crystal; symmetry; method; formation energy from the elements [eV/atom]
cubic quadruple perovskite CaMn₇O₁₂; -; DFT-PBE; -1.8
HfIr₆Mo; #225; DFT (r2SCAN); -0.6
Co₂KO₈P₂; #148; DFT (r2SCAN); -2.0
Cl₄I₂MnRe; #5; r2SCAN+U; -0.9